- pristine copper (100) substrate, surface Cu atom (bonded to H and 8 Cu; level with the adsorbate-free surface's top heavy atom; one of 4 alike) beside reacted HBr (split into Br (on Cu) and H (on Cu)), coverage 0.99 per nm²: r2SCAN ΔSCF on r2SCAN+rVV10 geometries (remark: other products may be lower) BE(Cu 2p3/2) relative to the Fermi edge with single-line experimental calibration 932.64 eV, copper 2p3/2 core-electron binding energy shift (ΔCEBE) from the same level in the substrate -0.17 eV, initial-state contribution to the Cu 2p3/2 core-level shift relative to the substrate peak -0.42 eV, final-state contribution to the Cu 2p3/2 core-level shift relative to the substrate peak 0.25 eV
- Si₂Ge≡Ge• centre near the SiO₂/relaxed Si₀.₇₅Ge₀.₂₅(001) interface, 0.9 Å into the Si0.75Ge0.25 from interface 1, total charge +1, reaction: Ge-H → bare Ge + H in a nearby bond: HISS (remark: one path at one site in one model; the same calculation in HSE06 missed its lab check) transition-state energy relative to the neutral passivated site and a hole at the Si₀.₇₅Ge₀.₂₅ valence-band maximum 2.48 eV
- ZrSiO4 (space group I41/amd), Y on Zr's site next to interstitial H, charge -1, spin 1/2, about C1 symmetry, nucleus: Si with 4 O at 1.59 to 1.68 Å, 3.9 Å from the atom with the most spin: DFT-HSE06 (remark: this charge is never the stable one) Voronoi atomic spin population ρ 0.002 electrons, net s-electron spin within the atom's projector augmented-wave sphere 0.001 electrons, p-projected spin magnetization within the atom's PAW sphere 0.001 electrons
- a-Si₂N₂O with coverages of 1.7 nm⁻² for NH₂, 3.4 nm⁻² for OH and 3.4 nm⁻² for NH, etch step (*NH)2(*O)SiF + HF(g) + H2O(g) → (*NH)(*O)SiF2 + *NH2 + H2O(g) (HF breaking the Si-N back bond, with H2O as the proton's relay), at the Si that starts bonded to F at 1.59, O at 1.64, N at 1.69 and N at 1.71 Å, whose 1.71 Å bond breaks, 1.18 nm² cell: HSE06-D3(BJ)//r2SCAN+rVV10 (remark: r2SCAN+rVV10 missed its lab check on barriers; a higher saddle may lie on the way; a proton is already shared or passed in the adsorbed state; its edge-sharing tetrahedra may be unusually reactive; one patch of a glass that a learned potential made; one site of one small amorphous model; the surface is metastable, as it has a lower form) ΔE‡ relative to the adsorbed reactants 1.27 eV
- CCCH2CHC(O)O adsorbed on Ir(100): rev-vdW-DF2 net adsorbate charge (Bader partitioning of the electron density) -1.11 e, ΔΦ (after minus before adsorption) at one adsorbate per 1.19 nm² -0.58 eV, highest-frequency harmonic mode of the adsorbate 3053 cm^-1
- silver (space group Fm3̄m), H interstitial at the 1/2⟨110⟩ edge dislocation, Burgers vector 1/2⟨110⟩, line along ⟨112⟩, glide plane (111), one defect per 9.9 Å of line: r2SCAN on PBEsol geometries (remark: this method missed its lab check) segregation energy to the dislocation, sign chosen so that positive means attraction 0.10 eV
- P2O5-SiO2 glass with an atomic ratio Si:P of 8:1 (model composition Si₃₂P₄O₇₄), reaction P=O + H2 → P(H)-OH of one molecule with one P=O bond, at one 1.45 Å bond picked as typical, with the attacked P bonded to O at 1.45, O at 1.55, O at 1.58 and O at 1.58 Å, and the double bond's O to 1 P, in the product: r2SCAN+rVV10 (remark: the glass is a bond-switching model) attacked-P Bader charge 3.58 e, Bader net atomic charge q(O) of the double-bond oxygen -1.38 e, QTAIM charge of the molecule's attacking H atom -0.55 e, atoms-in-molecules (AIM) net charge of the transferred hydrogen 0.65 e
- amorphous In-Zn oxide (In:Zn = 1:1), O atom (bonded to 1 In and 2 Zn; 3.32 Å from the defect) at an O vacancy (charge 0; the missing O was bonded to 1 In and 3 Zn; nearest metals In at 1.5 Å, Zn at 1.9 Å, Zn at 2.2 Å, Zn at 2.9 Å and Zn at 3.3 Å): HSE06 on r2SCAN geometries (remark: such values missed their lab check; a learned potential made the glass) ¹⁷O quadrupole coupling C_Q (eQV_zz/h) 4.01 MHz
- 4H-silicon carbide, B-on-C substitution adjacent to antisite Si on the C sublattice, 4H polytype, charge -1, on the C site with 4 Si at 1.89 Å, atom: B with 4 Si at 1.89 to 1.91 Å, part of the defect: HSE06 ΔSCF on r2SCAN geometries (remark: such values missed their lab check, which had only other elements) B 1s BE shift referenced to the boron-on-silicon defect with charge -1 -3.96 eV
- InAlP2 (P-4m2) with Be on 3.12% of the Al sites (3.4×10²⁰ cm⁻³), ordered alloy, periodic array of neutral dopants, at the undoped r2SCAN lattice, no spin-orbit coupling: DFT-r2SCAN (remark: the same calculation in HSE06 missed its lab check) optical (conductivity) effective mass of holes 0.591 m_e, unscreened plasma energy ħω_p 0.891 eV
- amorphous In-Ga-Zn-O (In:Ga:Zn = 3:1:1), O atom (bonded to 4 In; 2.68 Å from the defect) at an O vacancy with one H 2.7 Å away (charge -1; as H on metal; the missing O was bonded to 4 In; the metals nearest to the vacant site are In at 1.9 Å, In at 2.3 Å, In at 2.6 Å, In at 2.7 Å and In at 2.8 Å): DFT-r2SCAN (remark: not checked against measurements; a learned potential made the glass; it may ionize in a larger cell; metals trap two of the electrons, and in HSE06 such forms are almost never as stable as charge +1; without the cell's charged background, about 0.2 eV higher per unit of positive charge; with the core hole its sign may differ) initial-state O 1s binding energy relative to the average for oxygen in the defect-free film 0.06 eV, initial-state ΔBE(O 1s) vs. the same atom without the defect 0.08 eV
- β-Si₃N₄(0001) (6.0 NH₂/nm², 6.0 NH/nm²), O atom (in a molecule with no bond to the surface; bonded to C and Si; one of 3 alike) of intact adsorbed Si(nPr)(OMe)3, coverage 0.67 per nm²: r2SCAN on r2SCAN+rVV10 geometries ground-state q_Bader(O) -1.40 e, atoms-in-molecules (AIM) charge on O with the core vacancy present and its charge counted -0.78 e, screening electrons gained by the adsorbate with the core hole (Bader count, which overstates charge transfer) 0.05, range of initial-state O 1s core-level shifts among like atoms (max − min) 0.12 eV
- layered hexagonal (held flat) GaN with Li on 8.33% of the cation sites and Si on 16.7% of the cation sites, stress-free, one quasi-random Ga36Si8Li4N48 cell: r2SCAN+rVV10 (remark: not checked against measurements) a-axis lattice constant 3.274 Å, cell length c 4.563 Å
- second intermediate in the aqueous cleavage of the In-O bond of In(OH)2(H2O)-OSi(OH)3 (a cluster model of a silicate of In) by HCl, 3 further explicit waters, etchant at 1 mol/L, its parts already together, a path on which the metal first binds the new group; at this point: with the bond whole and a new group other than water on the metal: B3LYP-D4/C-PCM d(In–O) for the bond to the leaving group 2.351 Å, new-bond length d(In–Cl) 2.487 Å, new bond–leaving group bond angle 95 °
- titanium carbide (space group Fm3̄m), chlorine trapped by the carbon vacancy: DFT-r2SCAN (remark: not checked against measurements; the lowest interstitial has a host atom off its site, which may take a high barrier to reach) base-10 logarithm of the number of vacancies per host atom needed to bind half of the chlorine atoms at 100 °C -55.1, base-10 logarithm of the number of vacancies per host atom needed to bind half of the chlorine atoms at 400 °C -29.9, base-10 logarithm of the number of vacancies per host atom needed to bind half of the chlorine atoms at 800 °C -18.2
- (Zn, La) co-substituted perovskite SrHfO₃ (1 Zn on Hf sites and 2 La on Sr sites per 8 formula units), lowest arrangement found, stress-free, space group P1, pseudocubic axes a ≤ b ≤ c: r2SCAN+rVV10 (remark: this method missed its lab check) frequency of the soft mode polarized along a 133 cm^-1, polar soft-mode frequency ωSM along b 234 cm^-1, polar soft-mode frequency ωSM along c 236 cm^-1, ratio of the soft-mode dielectric strength to the ionic permittivity along a 0.15, soft-mode share of the b-axis lattice permittivity 0.14, proportion of the ionic dielectric response along c arising from the soft phonon 0.12
- InGaZnO₄ (amorphous), In atom (neighbours O at 2.12, 2.13, 2.14, 2.16, 2.19 and 2.24 Å; nearest metal Zn at 3.05 Å; 2.8 Å from the defect) at interstitial H (charge +1; as a hydroxyl; nearest metals Ga at 2.3 Å, In at 2.5 Å, Zn at 2.5 Å, In at 2.8 Å and In at 3.4 Å): HSE06 on r2SCAN geometries (remark: such values missed their lab check, which had only other elements; a learned potential made the glass; includes a lasting rearrangement of the glass) C_Q(¹¹⁵In) -55 MHz, η (EFG) 0.65
- In_Mg-doped MgZnO₂ (Pmc21) at 6.25% site fraction, 1.3×10²¹ In/cm³, ordered alloy, periodic array of neutral dopants, at the undoped r2SCAN lattice, no spin-orbit coupling: HSE06 on r2SCAN geometries (remark: not checked against measurements) rms electron–defect scattering matrix element of the dopant multiplied by supercell volume Ω, for q = 0.74 Å⁻¹ at 1.26 eV from the conduction band edge 220 eV Å³
- gas-phase reaction SiI₂(CH₃)(N(CH₃)₂) + HI → SiI₃N(CH₃)₂ + CH₄: ωB97M-V//ωB97X-D3(BJ) ΔHr(T = 298 K) -59.5 kJ mol⁻¹, Gibbs free energy of the products relative to the reactants at 100 °C and 1 bar -53.9 kJ mol⁻¹, Gibbs free energy of the products relative to the reactants at 200 °C and 1 bar -51.7 kJ mol⁻¹, Gibbs free energy of the products relative to the reactants at 300 °C and 1 bar -49.2 kJ mol⁻¹, Gibbs free energy of the products relative to the reactants at 400 °C and 1 bar -46.5 kJ mol⁻¹
- SiH₄ on iPr-dad-precovered Co/Si-terminated CoSi(100) (0.6 iPr-dad/nm²), 1.56 nm² cell, iPr-dad: 1,4-diisopropyl-1,4-diazabutadiene: rev-vdW-DF2 (remark: this method missed its lab check on clean surfaces; an adsorbed state may be short-lived) chemisorption or physisorption energy (negative if bound) -1.21 eV
- N-terminated (101̄1) surface of epsilon-phase TaN containing one Ru-on-Ta point defect at a depth of 0.9 Å: rev-vdW-DF2 (remark: this method missed its lab check on pure metals) substitutional energy of Ru at the Ta site (μ_Ru and μ_Ta from the pure solids) 2.11 eV, seg. energy (ref. like site at depth 3.3 Å, negative favors this site) -0.88 eV
- fluorinated m-HfO₂(001) with 7.6 bridging F/nm², F atom (bonded to B, and to Hf of the surface; one of 2 alike) of intact adsorbed BF3, coverage 0.95 per nm²: r2SCAN ΔSCF on r2SCAN+rVV10 geometries (remark: not checked against measurements; one of several forms of this termination; the surface is metastable, as it has a lower form) EB(F 1s) − EB(F 1s, F bonded to B in BF₃ gas) -2.72 eV, F 1s CLS in the initial-state approximation, relative to F bonded to B in isolated BF₃ molecules -0.51 eV, final-state term of ΔBE(F 1s) vs. gas-phase BF₃ (reference F bonded to B) -2.21 eV
- near-interface N_O plus H in an a-Al₂O₃/a-In₃GaZn₂O₈ stack, 0.1 Å into the amorphous In3GaZn2O8 from interface 1: DFT-HSE06 (remark: one site in one model; includes a wider rearrangement of the stack; its depth differs with its charge; the passivant doesn't stay bonded at the defect; not checked against measurements) binding energy of H relative to interstitial H at 5.3 Å into the amorphous In₃GaZn₂O₈, positive for bound, EF at the a-In₃GaZn₂O₈ midgap -1.05 eV
- Si vacancy with added H near the interface of nitrided SiO2 on 4H-SiC(11-20), 2.2 Å into the 4H-SiC from interface 1: DFT-r2SCAN (remark: one site in one model; the defect moves or rebonds away from this site; includes a wider rearrangement of the stack; not checked against measurements) energy gain on capture of a neutral H atom from vacuum (Fermi level at the centre of the 4H-SiC gap, positive if exothermic) 3.93 eV
- an intermediate of the gas-phase ligand exchange NbF5 + In(CH3)3 → Nb(CH3)F4 + In(CH3)2F, singlet, with both the old and the new bonds: ωB97X-D3(BJ) S − ΣS(free reactants) at 298 K, 1 bar -183.7 J/(mol K), Hirshfeld fragment charge (first reactant) -0.20 e
- parallel bilayer of MoSi₂N₄ sliding from AbBcBbA BcCaCcB to AbBcBbA CaAbAaC stacking, under a vertical pressure of 2 GPa, sites lettered from the bottom, anions in capitals: DFT (LDA) (remark: not checked against measurements) C11 (2D, monolayer) 560.1 N/m, C12 (2D, monolayer) 168.8 N/m
- Zr at an Ru site in a-Ru₈₀P₂₀, mean over sites: PBEsol on r2SCAN geometries (remark: the same calculation in r2SCAN missed its lab check; a learned potential made the glass; other atoms move most in some hops; some hops end in hardly any well; only 2 sites gave a value; sites were chosen for an easy hop of the host's atom) excess activation energy of vacancy-mediated hopping over Ru's own (hop barrier difference less vacancy binding) -1.09 eV
- reaction 7 Al(CH3CH(CH2)CH3)3(g) + ZrF4(g) → ZrAl3(s) + 4 Al(CH3CH(CH2)CH3)2F(g) + 13/2 CH3CH(CH3)CH3(g) + 13/2 CH3C(CH2)CH3(g): r2SCAN+rVV10//rev-vdW-DF2 (remark: this method missed its lab check, putting depositions too far uphill) electronic reaction energy ΔEr -1.17 eV, Gibbs free energy of reaction at 200 °C and 1 bar partial pressure of each gas -8.11 eV, Gibbs free energy of reaction at 300 °C and 1 bar partial pressure of each gas -9.49 eV, Gibbs free energy of reaction at 400 °C and 1 bar partial pressure of each gas -10.84 eV
- wurtzite-phase Zn₀.₆₇Mg₀.₃₃O (0001) layer between two grounded Ir-terminated IrAl (001) contacts, 8 cation planes thick, ordered alloy with zigzag chains of the rarer cation, CsCl-type IrAl strained to fit the film, abrupt single-domain model, planes counted from the interface that the polarization points away from: r2SCAN+rVV10 (remark: not checked against measurements; the electrode is strained by up to 6.2%) Bader charge averaged over the cations in cation plane 1 1.41 e, Bader charge averaged over the cations in cation plane 2 1.41 e, Bader charge averaged over the cations in cation plane 3 1.41 e, Bader charge averaged over the cations in cation plane 4 1.41 e, Bader charge averaged over the cations in cation plane 5 1.41 e, Bader charge averaged over the cations in cation plane 6 1.41 e
- gas-phase dissociative ionization e⁻ + BMe3(OMe2) → BMe2(OMe2)⁺ + CH3 + 2 e⁻: B2GP-PLYP-D3(BJ)//ωB97X-D3(BJ) (remark: not checked against measurements) minimum energy thermochemically required for the reaction at 0 K 8.25 eV
- nickel monosilicide (space group Pnma), Al randomly substituted for Si, 12.0 per 100 lattice sites, or 24% of the Si sites: LDA on PBEsol geometries (remark: a cell changed shape, which a film might not allow) DOS at EF 0.24 states/(eV atom)
- amorphous In-Ga-Zn-O (In:Ga:Zn = 2:3:1), O atom (neighbours Ga at 1.83 Å (which has 4 O), Ga at 1.88 Å (4 O), In at 2.12 Å (5 O)), defect-free, quenched sample 7, 1 eV broadening, energy scale calibrated to ZnO's measured peak: r2SCAN with half a core hole (remark: such values missed their lab check; a learned potential made the glass) leading-edge position of the O K-edge XAS at σ_abs = 0.25 Mb 532.81 eV, centre of gravity of the oxygen K-edge X-ray absorption spectrum over 528–548 eV 539.06 eV, energy position of peak 1 of 2 in the O K-edge X-ray absorption near-edge structure 534.3 eV, energy of the 2nd of 2 maxima in the oxygen K-edge X-ray absorption spectrum 537.4 eV